Zr2TiPdSi4 (Pm), +4.5% uniaxial deformation along [001]
functional: SCAN
near-Fermi-level density of states (DOS, window half-width ≈ 0.2 eV): 0.389 states/eV per atom

VSn2S6 (P-3m1)
functional: DFT-LDA
near-Fermi-level density of states (DOS, window half-width ≈ 0.2 eV): 0.296 states/eV per atom
spin polarisation in the vicinity of the Fermi level: 81.63 %
largest local magnetic moment (spin contribution): 1.064 Bohr magnetons